[B3LYP-D4/C-PCM] first transition state in the aqueous oxidation of the Si-Si bond of Si(OH)2-Si on an edge of a ten-atom cage cut from silicon and capped with H, as on a (100) face (a cluster model of silicon) by H2O2, 3 further explicit waters, etchant at 1 mol/L, multistep oxidation; at this point: Si-O forms and H transfer: d(Si–Si) for the bond to the leaving group = 2.375 Å, magnitude of the imaginary wavenumber = 491 cm-1, forming Si–O bond distance = 2.012 Å, angle θ between the incipient bond and the bond to the leaving group (LG) = 82 deg
[B3LYP-D4/C-PCM] first transition state in the aqueous oxidation of the Si-Si bond of Si(OH)3-SiH3 (a cluster model of silicon) by H2O2, 4 further explicit waters, etchant at 1 mol/L, multistep oxidation; at this point: Si-O forms and H transfer: d(Si–Si) for the bond to the leaving group = 2.364 Å, magnitude of the imaginary wavenumber = 432 cm-1, forming Si–O bond distance = 1.978 Å, angle θ between the incipient bond and the bond to the leaving group (LG) = 82 deg
[B3LYP-D4/C-PCM] transition state in the aqueous cleavage of the Si-Si bond of Si(SiH3)2(OH)-SiH3 (a cluster model of silicon) by water, no further explicit waters, etchant at 1 mol/L, direct path with no adduct; at this point: Si-O forms, Si-Si breaks and H transfer: d(Si–Si) for the bond to the leaving group = 3.213 Å, magnitude of the imaginary wavenumber = 203 cm-1, forming Si–O bond distance = 1.832 Å, angle θ between the incipient bond and the bond to the leaving group (LG) = 73 deg
[B3LYP-D4/C-PCM] second transition state in the aqueous cleavage of the Si-Si bond of Si(SiH3)(NH2)(OH)-SiH3 (a cluster model of silicon with nitrogen) by water, 3 further explicit waters, in pure water, associative path; at this point: Si-Si breaks and H transfer: d(Si–Si) for the bond to the leaving group = 3.365 Å, magnitude of the imaginary wavenumber = 80 cm-1
[B3LYP-D4/C-PCM] the first intermediate in the aqueous cleavage of the Si-Si bond of Si(OH)3-SiH3 (a cluster model of silicon) by F⁻, no further explicit waters, etchant at 1 mol/L, associative path; at this point: adduct: d(Si–Si) for the bond to the leaving group = 2.355 Å, Si-F bond length (entering group) = 1.816 Å, new bond–leaving group bond angle = 84 deg
[B3LYP-D4/C-PCM] the first transition state in the aqueous cleavage of the Si-Si bond of Si(OH)3-SiH3 (a cluster model of silicon) by water (helped by HF), 3 further explicit waters, etchant at 1 mol/L, associative path; at this point: Si-O forms: d(Si–Si) for the bond to the leaving group = 2.333 Å, magnitude of the imaginary wavenumber = 111 cm-1, forming Si–O bond distance = 2.377 Å, angle θ between the incipient bond and the bond to the leaving group (LG) = 76 deg
[B3LYP-D4/C-PCM] second transition state in the aqueous oxidation of the Si-Si bond of Si(SiH3)(CH3)(OH)-SiH3 (a cluster model of silicon with carbon) by peracetic acid, 3 further explicit waters, etchant at 1 mol/L, multistep oxidation; at this point: Si-O forms, Si-Si breaks, O-O breaks and H transfer: d(Si–Si) for the bond to the leaving group = 2.451 Å, magnitude of the imaginary wavenumber = 488 cm-1
[B3LYP-D4/C-PCM] second transition state in the aqueous oxidation of the Si-Si bond of SiF-Si across the dimer of a nine-atom cage cut from Si(100) and capped with H (a cluster model of silicon) by peracetic acid, 3 further explicit waters, etchant at 1 mol/L, multistep oxidation; at this point: Si-O forms, Si-Si breaks, O-O breaks and 2 H transfers: d(Si–Si) for the bond to the leaving group = 2.481 Å, magnitude of the imaginary wavenumber = 96 cm-1